Simulation summary

According to HSE, NiRuAl2 (I-4m2) has an average DOS within approximately ±0.2 eV of the Fermi level of 0.484 states/eV per atom and a mean carrier speed at the Fermi energy of 3.014 10⁵ m/s.